First-principles data

HSE06 predicts that substitutional Zn on the Si site (ZnSi) (site 3 of 3) in ordered PdGe0.25Si0.75 (space group Pm) (1/12 substitution) has a density of states within about 0.4 eV of the Fermi level of 0.210 states/eV per atom.
HSE06 gives a neutral N antisite on the P site (NP) in Ga2Al2N3P (space group R3m) (32-atom cell, μ_i = μ_i(pure element)) (remark: doubtful: it includes the strain energy of another functional's geometry) a formation energy of -1.42 eV.
PBEsol gives SrRhNiSb2 (space group P4/nmm) a volume of 20.6 Å³ per atom.
r²SCAN+SOC predicts that a neutral In antisite on the Sn site (InSn) (4-fold site) in La2Rh4InSn3 (space group P-4m2) (30 atoms per supercell) has a density of states within about 0.4 eV of the Fermi level of 0.694 states/eV per atom.
PBEsol gives a neutral W vacancy (next to 1 Mo, 3 Nb and 4 W) in Nb2W3Mo2 (space group R-3m) (28-atom cell, from the pure elements) a formation energy of 4.21 eV.
PBEsol predicts that CrRh3(0001) (space group P6_3/mmc) (film thickness 8.4 Å) has a density of states within about 0.2 eV of the Fermi level of 1.337 states/eV per atom, a spin polarisation near the Fermi level of 2.86 % and a largest spin moment on one atom of 1.234 μB.
HSE06 predicts that Hf2NbPd9 (space group P4/mmm) has a density of states within about 0.4 eV of the Fermi level of 0.554 states/eV per atom.
r2SCAN predicts that ordered Si0.5Ge0.5(0001) (space group P-6m2) (6.4-Å-thick slab passivated with hydrogen) has an electron affinity of 3.44 eV.
HSE06 predicts that TaAlCo2Cu2 (space group Imm2) (remark: doubtful: it includes the strain energy of another functional's geometry) has a formation energy of 0.18 eV per atom.
PET-OMAD-S+D3(BJ) (machine-learned potential) gives Sb6S3Se2Te4 (space group Cm) (remark: without LO-TO splitting) a highest zone-center phonon frequency of 247 cm⁻¹.
PBEsol predicts that a neutral H interstitial in CaInVF6 (space group P312) (27-atom cell) has a net spin moment of the cell of 7 μB and a largest spin moment on one atom of 1.869 μB.
HSE06+D3(BJ) gives substitutional As on the S site (AsS) in AgAuS (space group P2_1/m) (1/12 substitution) (remark: doubtful: it includes the strain energy of another functional's geometry) a substitution energy of 1.48 eV.
r2SCAN gives Ti2PdCu2Zn2 (space group R-3m) an elastic constant C13 of 73.14 GPa, an elastic constant C33 of 224.7 GPa, an elastic constant C44 of 43.13 GPa, a largest spin moment on one atom of 0.484 μB, a Poisson's ratio (Hill average) of 0.343 and a longitudinal speed of sound in a polycrystal of 5.106 km/s.
GAM predicts that a slab model of the (10-10) surface of Ca3Mg3In2Ga (with a thickness of about 14 Å, orientation given in the ordered crystal's own axes) has a work function of 3.06 eV.
HSE06+D3(BJ) predicts that neutral Li in an interstitial position (Li_i) in TeBr4 (space group P-1) (30 atoms per supercell) has a computed gap between filled and empty levels of 1.227 eV, a net spin moment of the cell of 1 μB and a largest spin moment on one atom of 0.532 μB.
PBEsol predicts that HoCd2(11-20) (space group P6/mmm) (film thickness 9.8 Å) has a net magnetic moment of 1.21 μB per atom.
r2SCAN predicts that substitutional S on the F site (SF) in cubic Rb2TiF6 (space group Fm-3m) (1/24 substitution) (remark: doubtful: the result may have an error that comes from the set-up or the analysis) has a largest spin moment on one atom of 0.595 μB.
WC predicts that CaPtSiGe2 (space group I4mm) (remark: doubtful: it includes the strain energy of another functional's geometry) has a formation energy of -0.63 eV per atom.
HSE06+D3(BJ) gives substitutional Te on the Se site (TeSe) (site 1 of 2) in PtSSe (space group C2/m) (1/8 substitution) (remark: doubtful: it relaxed to a cell whose proportions differ from the given one's by over 8%) a computed gap between filled and empty levels of 0.000 eV.
HSE06 predicts that substitutional C on the N site (CN) (site 2 of 7) in Cr2Ti3Hf2N7 (space group R3m) (doped with 14.3% carbon) has a net spin moment of the cell of 4.853 μB and a largest spin moment on one atom of 2.456 μB.
optPBE-vdW predicts that the (10-10) surface of Mg3Y3RhPd2 (space group P-62m) (12.6 Å film) has a density of states within about 0.2 eV of the Fermi level of 0.726 states/eV per atom.
LDA gives a (10-10) film of Mg6MnGa2 (about 14 Å thick (on the ordered crystal's own axes), with In for the outermost Ga) a computed band gap of 0.00 eV.
HSE06 predicts that a neutral Rh-on-Pt antisite (site 5 of 5) in WRhPt14 (space group P4/mmm) (32-atom cell, from the pure elements) (remark: doubtful: it includes the strain energy of another functional's geometry) has a formation energy of 0.05 eV.
r2SCAN predicts that the (101) surface of CoPt4Ni (space group P4/mmm) (10.5 Å film) has a mean distance to the nearest neighbour of 2.560 Å, a distance between the film's outermost nuclei of 9.592 Å and a shortest distance between two atoms of 2.511 Å.
MS2 gives Mg2Ga(0001) (space group P6_3/mmc) (film thickness 21.6 Å) a density of states within about 0.2 eV of the Fermi level of 0.365 states/eV per atom.
HISS predicts that half-Heusler VRuSb (space group F-43m) has a computed smallest direct gap of 1.912 eV.
PBEsol predicts that Ba2AuCu (space group Pmc2_1) has a density of states within about 0.4 eV of the Fermi level of 0.663 states/eV per atom.
LDA gives PtIn6 (space group P4/mmm) a density of states within about 0.4 eV of the Fermi level of 0.478 states/eV per atom.
PBEsol predicts that hcp Ag(10-11) (film thickness 6.6 Å) has a work function of 4.53 eV. In the lab, Ag (Fm-3m) shows a work function of 4.3 eV (approximate).
r2SCAN gives a neutral Mn antisite on the Ta site (MnTa) in TaMnPt2 (space group P4/mmm) (32 atoms per supercell) a density of states within about 0.4 eV of the Fermi level of 0.371 states/eV per atom, a spin polarisation near the Fermi level of -56.69 %, a net spin moment of the cell of 23.52 μB and a largest spin moment on one atom of 4.179 μB.
PBEsol gives a neutral Al antisite on the Pt site (AlPt) (site 1 of 2) in Pt3Cu2Al10 (space group I4/mmm) (30-atom cell, μ_i = μ_i(pure element)) (remark: doubtful) a formation energy of 2.93 eV.
r2SCAN predicts that Cs2NaScH6 (space group Fm-3m) has a hole mass (harmonic mean over directions) of 1.706 m_e.